HfMn$_4$Zr (space group P6$_3$mc) was studied in r²SCAN, where its magnetization M equals 0.00 μ_B/atom.
D03 AlFe$_3$ was studied in OFR2, where its calculated density equals 7.02 g cm⁻³ and its electronic density of states at the Fermi level N(E$_F$) equals 0.78 per eV per atom. In the lab, AlFe3 (Fm-3m) shows a density of 6.7 g/cm³.
Within r2SCAN+rVV10, Li$_3$Sc$_5$Se$_8$ (space group R-3m) is found to have a calculated density of 4.55 g cm⁻³, a decomposition energy (negative if stable) of -5 meV per atom, an energy of cohesion of 4.83 eV atom⁻¹ and an electronic density of states at the Fermi level N(E$_F$) of 0.28 per eV per atom.
Within r²SCAN, the B$_2$Fe$_3$Sc(21-30) surface (space group P6/mmm) is found to have a surface energy per unit area of 2.30 J/m^2.